{"compound": "amorphous In-Ga-Zn oxide (In:Ga:Zn = 1:4:1)", "system": "O atom (bonded to 3 Ga; 2.65 Å from the defect) at an O vacancy (charge 0; the missing O was bonded to 1 In, 2 Ga and 1 Zn; nearest metals Ga at 1.5 Å, Zn at 1.7 Å, Ga at 2.3 Å, In at 2.3 Å and Ga at 3.5 Å)", "method": "LAK on r2SCAN geometries", "remark": "such values missed their lab check; a learned potential made the glass", "¹⁷O C_Q [MHz]": 4.38}
{"compound": "non-crystalline In-Zn oxide of metal composition In:Zn = 1:2", "system": "O atom (bonded to 1 In and 3 Zn; 2.94 Å from the defect) at an O vacancy with one H 2.9 Å away (charge -1; as H on metal; the missing O was bonded to 1 In and 3 Zn; the metals nearest to the vacant site are Zn at 1.5 Å, Zn at 1.6 Å, Zn at 1.9 Å, In at 2.7 Å and In at 2.9 Å)", "method": "LAK on r2SCAN geometries", "remark": "such values missed their lab check; a learned potential made the glass; metals trap two of the electrons, and in HSE06 such forms are almost never as stable as charge +1", "¹⁷O C_Q [MHz]": -1.07}
{"compound": "non-crystalline In–Ga–Zn oxide with [In]:[Ga]:[Zn] = 3:2:1", "system": "O atom (bonded to 3 In and 1 Ga at 1.96 to 2.25 Å), pristine, quenched model 4", "method": "r²SCAN", "remark": "such values missed their lab check; a learned potential made the glass", "¹⁷O C_Q [MHz]": 4.04, "ηQ": 0.52}
{"compound": "amorphous Ga2O3", "system": "O atom (bonded to 4 Ga; 3.52 Å from the defect) at an O vacancy holding one H (charge -1; as H on metal; the missing O was bonded to 3 Ga; nearest metals Ga at 1.7 Å, Ga at 1.7 Å, Ga at 2.0 Å, Ga at 3.3 Å and Ga at 3.3 Å)", "method": "r²SCAN", "remark": "such values missed their lab check; a learned potential made the glass; metals trap two of the electrons", "¹⁷O C_Q [MHz]": 1.96, "ηQ": 0.45}